## P4/mmm CoPt(101) on I41/amd NbBO4(110)
r2SCAN+rVV10 results
dipole-induced potential shift at the interface: -1.62 eV

## PtPdIrRu [P4mm, No. 99]
r2SCAN meta-GGA results
electric field gradient (EFG) V_zz at platinum nuclei: 4.65 ×10²¹ V/m²
EFG asymmetry parameter η at the Pt site: 0.00

## CoIr2 [P-3m1]
r2SCAN with spin–orbit coupling results
Ir orbital moment for magnetization along the c axis: 0.020 Bohr magnetons
orbital moment of Co for a-axis magnetisation: 0.076 Bohr magnetons
orbital moment of Ir for a-axis magnetisation: 0.028 Bohr magnetons

## Sr(111) on Mo2C(101) (ζ-Fe2N structure)
r2SCAN+rVV10 results
work of separation: 2.10 J m-2
work of adhesion (capped at twice the metal surface energy): 0.86 J m-2
wetting angle: 0 °